Computed values

## ordered HfPtZn0.5Cd0.5 (P-1, triclinic)
r²SCAN results
crystal density: 14.40 g/cm3
average nearest-neighbor distance: 2.727 angstrom
average distance from Zn to its 12 nearest neighbors: 2.917 angstrom
average distance from Cd to its 12 nearest neighbors: 2.959 angstrom

## ordered Ta0.75Nb0.25Ni2Cu (Fmm2, orthorhombic)
r²SCAN results
crystal density: 11.41 g/cm3
average nearest-neighbor distance: 2.499 angstrom
a-axis length: 8.598 angstrom
unit-cell parameter b: 10.41 angstrom
unit-cell edge length c: 8.837 angstrom
average distance from Nb to its 12 nearest neighbors: 2.607 angstrom

## Hf2Zr2CoRuSi4 (Cm, monoclinic)
r²SCAN results
crystal density: 8.342 g/cm3
average nearest-neighbor distance: 2.489 angstrom
a-axis length: 9.960 angstrom
unit-cell parameter b: 3.905 angstrom
unit-cell edge length c: 9.438 angstrom
lattice angle β of the conventional cell: 118.3 °

## Pd3PtNi4Ge2Ti2 (I4mm, tetragonal)
r²SCAN results
crystal density: 9.838 g/cm3
average nearest-neighbor distance: 2.443 angstrom
a-axis length: 5.137 angstrom
unit-cell edge length c: 12.66 angstrom
average distance from Pd to its 13 nearest neighbors: 2.868 angstrom
average distance from Pt to its 13 nearest neighbors: 2.876 angstrom

## Fe-Ni-Pt-In compound Fe3Ni3Pt8In2 (Fmm2, orthorhombic)
r²SCAN results
crystal density: 15.29 g/cm3
average nearest-neighbor distance: 2.650 angstrom
a-axis length: 7.530 angstrom
unit-cell parameter b: 7.852 angstrom
unit-cell edge length c: 15.68 angstrom
average distance from Fe to its 12 nearest neighbors: 2.706 angstrom

## In10N2As5PSb2 (Pm, monoclinic)
GGA-PBEsol results
crystal density: 5.753 g/cm3
average nearest-neighbor distance: 2.499 angstrom
a-axis length: 7.264 angstrom
unit-cell parameter b: 4.174 angstrom
unit-cell edge length c: 17.55 angstrom
lattice angle β of the conventional cell: 97.99 °

## CsRbCuAuCl6 (I-4m2, tetragonal)
HSE results
crystal density: 3.882 g/cm3
average nearest-neighbor distance: 2.545 angstrom
a-axis length: 7.353 angstrom
unit-cell edge length c: 10.94 angstrom
average distance from Cs to its 12 nearest neighbors: 3.764 angstrom
average distance from Rb to its 12 nearest neighbors: 3.764 angstrom

## V-Cr-Pd compound V2CrPd (Ama2, orthorhombic)
GGA-PBEsol results
crystal density: 8.265 g/cm3
average nearest-neighbor distance: 2.414 angstrom
a-axis length: 4.722 angstrom
unit-cell parameter b: 6.638 angstrom
unit-cell edge length c: 6.674 angstrom
average distance from Cr to its 14 nearest neighbors: 2.735 angstrom

## Al10AsP7Sb2 (Pm)
GGA-PBEsol results
crystal density: 3.798 g/cm3
average nearest-neighbor distance: 2.519 angstrom
a-axis length: 6.264 angstrom
unit-cell parameter b: 3.609 angstrom
unit-cell edge length c: 15.71 angstrom
lattice angle β of the conventional cell: 97.52 °

## Ga4Al2PSb2As3 (P1, triclinic)
HSE results
crystal density: 4.731 g/cm3
average nearest-neighbor distance: 2.456 angstrom
a-axis length: 7.075 angstrom
unit-cell parameter b: 7.079 angstrom
unit-cell edge length c: 7.863 angstrom
average distance from As to its 4 nearest neighbors: 2.473 angstrom

## K3NbO2Se2 (Fmm2, orthorhombic)
HSE results
crystal density: 2.728 g/cm3
average nearest-neighbor distance: 2.340 angstrom
a-axis length: 9.563 angstrom
unit-cell parameter b: 10.64 angstrom
unit-cell edge length c: 9.572 angstrom
mean nearest-neighbor distance d_NN(Se): 2.470 angstrom

## ordered Si4Sn2.5Ge0.5C (I-42m, tetragonal)
r²SCAN results
crystal density: 4.405 g/cm3
average nearest-neighbor distance: 2.293 angstrom
a-axis length: 5.527 angstrom
unit-cell edge length c: 22.58 angstrom
average distance from Ge to its 4 nearest neighbors: 2.372 angstrom
average distance from Sn to its 4 nearest neighbors: 2.539 angstrom

## CoNiAuCuN (Pmmm, orthorhombic)
r²SCAN results
crystal density: 11.40 g/cm3
average nearest-neighbor distance: 2.064 angstrom
average distance from Ni to its 2 nearest neighbors: 1.913 angstrom
average distance from Co to its 2 nearest neighbors: 1.868 angstrom

## ordered Ba0.5Sr0.5IrO3 (P3m1, trigonal)
r²SCAN results
crystal density: 8.059 g/cm3
average nearest-neighbor distance: 2.155 angstrom
a-axis length: 5.695 angstrom
unit-cell edge length c: 5.175 angstrom
average distance from Ba to its 9 nearest neighbors: 2.842 angstrom
average distance from Sr to its 9 nearest neighbors: 2.807 angstrom

## InGe (indium germanide) (P4/mmm, tetragonal)
r²SCAN results
crystal density: 6.947 g/cm3
average nearest-neighbor distance: 3.063 angstrom
average distance from In to its 14 nearest neighbors: 3.306 angstrom
average distance from Ge to its 14 nearest neighbors: 3.306 angstrom

## Cu-Ag-Al compound CuAg3Al3 (R3, rhombohedral)
r²SCAN results
crystal density: 7.156 g/cm3
average nearest-neighbor distance: 2.649 angstrom
a-axis length: 7.436 angstrom
unit-cell edge length c: 6.805 angstrom
average distance from Ag to its 12 nearest neighbors: 2.826 angstrom
average distance from Cu to its 12 nearest neighbors: 2.786 angstrom

## Zn12SbAs7O24 (P1)
GGA-PBEsol results
crystal density: 4.391 g/cm3
average nearest-neighbor distance: 1.845 angstrom
a-axis length: 5.198 angstrom
unit-cell parameter b: 8.294 angstrom
unit-cell edge length c: 16.06 angstrom
average distance from As to its 3 nearest neighbors: 1.791 angstrom

## Pt-Co-Ni-Cu compound Pt2CoNi3Cu6 (Cm, monoclinic)
r²SCAN results
crystal density: 11.59 g/cm3
average nearest-neighbor distance: 2.477 angstrom
a-axis length: 5.221 angstrom
unit-cell parameter b: 8.470 angstrom
unit-cell edge length c: 6.649 angstrom
lattice angle β of the conventional cell: 101.3 °

## Ta-Pt compound Ta5Pt (Cmmm, orthorhombic)
r²SCAN results
crystal density: 17.46 g/cm3
average nearest-neighbor distance: 2.797 angstrom
a-axis length: 4.622 angstrom
unit-cell parameter b: 13.52 angstrom
unit-cell edge length c: 3.348 angstrom
average distance from Ta to its 8 nearest neighbors: 2.830 angstrom

## PbCd2Sn2Te5 (Cm)
r²SCAN results
crystal density: 6.984 g/cm3
average nearest-neighbor distance: 3.057 angstrom
a-axis length: 14.00 angstrom
unit-cell parameter b: 6.335 angstrom
unit-cell edge length c: 9.875 angstrom
lattice angle β of the conventional cell: 134.8 °

## CdSnTe2 (P4/mmm)
r²SCAN results
crystal density: 6.729 g/cm3
average nearest-neighbor distance: 3.105 angstrom
average distance from Sn to its 6 nearest neighbors: 3.107 angstrom
average distance from Cd to its 6 nearest neighbors: 3.107 angstrom

## Ca-Ag-Al compound CaAgAl3 (I4mm, tetragonal)
r²SCAN results
crystal density: 3.720 g/cm3
average nearest-neighbor distance: 2.735 angstrom
average distance from Al to its 5 nearest neighbors: 2.696 angstrom

## KYSiSe3S (P21, monoclinic)
HSE results
crystal density: 3.653 g/cm3
average nearest-neighbor distance: 2.457 angstrom
a-axis length: 6.620 angstrom
unit-cell parameter b: 6.796 angstrom
unit-cell edge length c: 8.990 angstrom
lattice angle β of the conventional cell: 107.1 °

## ordered SrPb2I2.5Br3.5 (Pm, monoclinic)
rVV10 results
crystal density: 5.212 g/cm3
average nearest-neighbor distance: 3.135 angstrom
a-axis length: 7.931 angstrom
unit-cell parameter b: 4.580 angstrom
unit-cell edge length c: 19.45 angstrom
lattice angle β of the conventional cell: 97.72 °